Computed values

Task: estimate the PBEsol result for a single Ir adatom at a triangular-microfacet step edge (B step) on the (111) face of Cu (remark: the same calculation in r2SCAN+rVV10 missed its lab check on barriers; the adatom is metastable, as it's lower once it enters or rearranges the surface).
Answer: hopping barrier on the upper terrace 0.124 eV, hopping barrier along the step's foot 0.549 eV, barrier for descending the step by a hop, from its upper edge 1.121 eV, Ehrlich-Schwoebel barrier by a hop (descent saddle less terrace saddle) 0.997 eV, barrier for descending the step by exchange, from its upper edge 0.069 eV and Ehrlich-Schwoebel barrier by exchange (descent saddle less terrace saddle) -0.055 eV